Q: What does DFT (LDA) give for ordered In0.25Al0.75P (space group Pmm2)?
A: The calculated bandgap energy is 1.40 eV.

Q: What does DFT (LDA) give for P (elemental phosphorus) (space group Amm2)?
A: The calculated bandgap energy is 0.71 eV.
In experiments on P (black phosphorus, Cmce), the band gap is 0.3 eV (direct).

Q: What does r2SCAN+rVV10 give for CLaN2O2Y (space group P3m1)?
A: The calculated bandgap energy is 4.13 eV.

Task: estimate the DFT-r2SCAN result for Ba4O12PbZr3 (space group Im-3m) (uniaxially strained by -1.6% along [111]).
Answer: calculated bandgap energy 2.87 eV